First-principles data

Calculations on the (001) surface plane of tetratantalum hafnium pentacarbide (HfTa₄C₅) [I4/m, No. 87] (4.5 Å thick film) with r²SCAN yield a mean distance to the nearest neighbour of 2.156 Å, a distance between the film's outermost nuclei of 2.301 Å and a shortest distance between two atoms of 2.132 Å.

With HSE, we obtain for the (101) surface plane of Sc-V-Ga compound ScV₂Ga₄ [I4/mmm, No. 139] (12.0 Å thick film) a density of states within about 0.2 eV of the Fermi level of 0.457 states/eV per atom.

Calculations on a neutral selenium vacancy (site 1 of 3) in Sc₆SnSe₅ (scandium tin selenide) [C2/m, No. 12] (36-atom simulation cell) with BEEF-vdW yield a density of states within about 0.4 eV of the Fermi level of 0.583 states/eV per atom.

With r²SCAN+D4, we obtain for the (010) surface plane of KNaZnO₂ (potassium sodium zinc oxide) [C2/c, No. 15] (9.6 Å thick film) an ionization potential of 2.51 eV.

With r²SCAN, we obtain for Ti₂NbNi₃Cu₃Al₃ [Imm2, No. 44] a transverse speed of sound in a polycrystal of 3.186 km/s and an elastic Debye temperature of 450.9 K.

With TASK, we obtain for the (010) surface of MgCd3SSe3 [Cm] (4.2 Å film) an electron affinity of 2.53 eV.

With r²SCAN+rVV10, we obtain for a neutral oxygen vacancy (site 4 of 7) in Cd₃Zn₄O₇ (cadmium zinc oxide) [Cm, No. 8] (28-atom simulation cell, with respect to the elemental phases) a defect formation energy of 3.21 eV.

Calculations on the (110) surface plane of Ir-Co-Al compound Ir₄CoAl₅ [P4/mmm, No. 123] (4.2 Å thick film) with PBEsol+SOC yield a net moment of 0.12 μB per atom.

With r²SCAN, we obtain for FrOsF₆ (francium osmium fluoride) [R-3, No. 148] a net moment of 0.38 μB per atom.

Calculations on a zinc substitutional on aluminum in Mn-Co-Al compound Mn₃Co₄Al [I4/mmm, No. 139] (on 1 of 4 sublattice sites) with r²SCAN yield a substitution energy of 1.69 eV.

With optB88-vdW, we obtain for CuFe₂S₃ (copper iron sulfide) [Pnma, No. 62] (remark: doubtful: the run may have ended in a false, metastable or unconverged electronic or spin state) a density of states within about 0.4 eV of the Fermi level of 0.700 states/eV per atom.

Calculations on a neutral aluminum vacancy (site 3 of 4) in ordered Ga₀.₅Al₀.₅P [P3m1, No. 156] (48-atom simulation cell) with r²SCAN yield a mean outward shift of the defect site's first shell of neighbours of -0.013 Å and a largest shift of a host atom of 0.035 Å.

With evGW0@r²SCAN, we obtain for a neutral oxygen vacancy (next to 2 Zn) in Sr₂ZnO₃ (strontium zinc oxide) [Immm, No. 71] (30-atom simulation cell) a calculated widest gap near the Fermi level of 0.939 eV.

Calculations on a chromium substitutional on silicon (9-fold site) in diplatinum silicide (Pt₂Si) [P31m, No. 157] (on 1 of 9 sublattice sites) with GGA-PBEsol yield a density of states within about 0.4 eV of the Fermi level of 0.379 states/eV per atom, a spin polarisation near the Fermi level of 39.57 %, a net spin moment of the cell of 2.249 μB and a largest spin moment on one atom of 2.287 μB.

Calculations on a manganese substitutional on chromium (site 3 of 4) in TlCr₃Se₅ (thallium chromium selenide) [P-1, No. 2] (on 1 of 12 sublattice sites) with DFT-LDA yield a density of states within about 0.4 eV of the Fermi level of 0.311 states/eV per atom, a spin polarisation near the Fermi level of 73.34 %, a net spin moment of the cell of 36.96 μB and a largest spin moment on one atom of 3.988 μB.

Calculations on the (11-20) surface of CaLa2Ir [R-3m] (8.3 Å film) with HSE yield a density of states within about 0.2 eV of the Fermi level of 0.850 states/eV per atom.

Calculations on a neutral molybdenum vacancy (next to 6 Mo and 2 V) in V-Mo compound VMo₈ [I4/mmm, No. 139] (27-atom simulation cell) with r²SCAN+SOC yield a density of states within about 0.4 eV of the Fermi level of 0.700 states/eV per atom.

Calculations on the (101) surface plane of Pt-Ni compound Pt₂Ni₃ [I4/mmm, No. 139] (5.3 Å thick film) with HSE (remark: doubtful) yield a work function of 4.90 eV.

With r²SCAN+rVV10, we obtain for a neutral manganese self-interstitial in Mn₂SnS₆ (manganese tin sulfide) [C2/m, No. 12] (27-atom simulation cell) (remark: doubtful: the moment doesn't fit the electron count, so bands are partly filled on this k-mesh) a net spin moment of the cell of 23.97 μB and a largest spin moment on one atom of 4.251 μB.

Calculations on neutral antisite tellurium on the zinc sublattice in CdZnSeTe [I2₁2₁2₁, No. 24] (32-atom simulation cell, with respect to the elemental phases) with PET-MAD-S 1.6 (machine-learned potential) yield a defect formation energy of 3.15 eV.

With DD-RSH-CAM, we obtain for a phosphorus substitutional on sulfur in LiTlSSe [C2, No. 5] (on 1 of 10 sublattice sites) a calculated widest gap near the Fermi level of 1.580 eV, a calculated gap between filled and empty levels of 1.580 eV, a net spin moment of the cell of 1 μB and a largest spin moment on one atom of 0.542 μB.

With r²SCAN, we obtain for an aluminum substitutional on cobalt (site 6 of 8) in Ru-Co-Cu compound Ru₂Co₄Cu [P3m1, No. 156] (Al doping level: 12.5%) a density of states within about 0.4 eV of the Fermi level of 0.800 states/eV per atom, a spin polarisation near the Fermi level of -35.70 %, a net spin moment of the cell of 11.95 μB and a largest spin moment on one atom of 2.020 μB.

With GGA-PBEsol, we obtain for the (110) surface plane of Ru-Rh-Co compound RuRh₂Co [P4/mmm, No. 123] (5.6 Å thick film) a mean distance to the nearest neighbour of 2.525 Å, a distance between the film's outermost nuclei of 3.646 Å and a shortest distance between two atoms of 2.476 Å.

Calculations on a neutral selenium self-interstitial in Rb₂Ag₂ZrSe₂Te₂ [C2, No. 5] (36-atom simulation cell) with HSE03 yield a calculated widest gap near the Fermi level of 2.153 eV and a calculated gap between filled and empty levels of 2.153 eV.

With r²SCAN, we obtain for the (10-11) surface plane of dibarium nitride (Ba₂N) [R-3m, No. 166] (10.1 Å thick film) a work function of 2.01 eV.

With rMS-RPBEl, we obtain for the (110) surface plane of VWGeSi₃ [P4mm, No. 99] (11.3 Å thick film) (remark: doubtful: it includes the strain energy of another functional's geometry) a surface energy of 2.24 J/m².

With r²SCAN, we obtain for the (110) surface of InGaAlP3 [Cmc21] (7.7 Å film) a surface energy of 0.77 J/m².

Calculations on a silicon substitutional on germanium (next to 3 Ge, 2 Ni, 2 Pd and 2 Zr) in Zr₂PdNiGe₄ (zirconium palladium nickel germanide) [Pm, No. 6] (on 1 of 16 sublattice sites) with DFT-LDA yield a density of states within about 0.4 eV of the Fermi level of 0.391 states/eV per atom.

Calculations on chalcopyrite cadmium tin diphosphide [I-42d, No. 122] with TASK yield a calculated widest gap near the Fermi level of 1.404 eV and a calculated gap between filled and empty levels of 1.404 eV. Experimentally, CdSnP2 (I-42d) has a band gap of 1.16 eV (300 K, reflectance spectra).

With HSE, we obtain for the (10-10) surface plane of CaPtGe (calcium platinum germanide) [P-62m, No. 189] (18.2 Å thick film) a density of states within about 0.2 eV of the Fermi level of 0.317 states/eV per atom.

With GGA-PBEsol, we obtain for an arsenic substitutional on sulfur in Mg₂OS [Pmmn, No. 59] (on 1 of 8 sublattice sites) a substitution energy of 3.30 eV.

Calculations on a (110) film of CaPdBi (about 7 Å thick) with GGA-PBEsol yield a calculated band gap of 0.00 eV.